DFT results

| formula | symmetry | functional | result |
|---|---|---|---|
| Cu3V4Se8 | Cm | DFT (r2SCAN) | ρλ product along the least favorable axis 280 ×10⁻¹⁶ Ω m²; spin polarization of the current -4 % |
| RhNiSi | Pnma | DFT (r2SCAN) | ρλ product along the least favorable axis 22.0 ×10⁻¹⁶ Ω m² |
| AuIrLa3 | Pnma | DFT (r2SCAN) | ρλ product along the least favorable axis 37.2 ×10⁻¹⁶ Ω m² |
| Ga2Sr3GeSi | Imm2 | DFT (r2SCAN) | ρλ product along the least favorable axis 272 ×10⁻¹⁶ Ω m² |
| IrLa2Ge3 | Pmm2 | DFT (r2SCAN) | ρλ product along the least favorable axis 47.4 ×10⁻¹⁶ Ω m² |
| Pd8Ga | I4/mmm | DFT (r2SCAN) | ρλ product along the least favorable axis 9.48 ×10⁻¹⁶ Ω m² |
| Ga2PdRhTi2 | P-6m2 | DFT (r2SCAN) | ρλ product along the least favorable axis 17.5 ×10⁻¹⁶ Ω m² |
| Pd3Zr3Mg2 | P6_3/mcm | DFT (r2SCAN) | ρλ product along the least favorable axis 19.0 ×10⁻¹⁶ Ω m² |